Calculated properties

1. hydroxylated bixbyite Y2O3(111), with 3.1 bridging OH per nm², surface Y atom (bonded to 5 O, and to Cl of the adsorbate; 1.5 Å below the adsorbate-free surface's top heavy atom) beside reacted MoO2Cl2 (split into ClMoO2 (on O and Y) and Cl (on Y)), coverage 0.52 per nm²: r²SCAN ΔSCF on r²SCAN+rVV10 geometries (remark: its lab check passed, but had no case like this; other products may be lower; less sure for a transition metal in a compound) Y 3d5/2 relative binding energy (substrate line set to zero) 0.49 eV, Y 3d5/2 core-level shift excluding final-state screening, relative to the same line of the substrate 0.52 eV, final-state relaxation term in BE(Y 3d5/2) − BE(substrate Y 3d5/2) -0.03 eV